Task: estimate the PET-OMAD-S (machine-learned potential) result for monoclinic GeN8Si4Zr (C2/m) (remark: doubtful: the cell and its end members may not have kept one structure).
Answer: energy relative to the composition-weighted average of GeSi2N4 and ZrSi2N4 in their Imma forms 36.30 meV per atom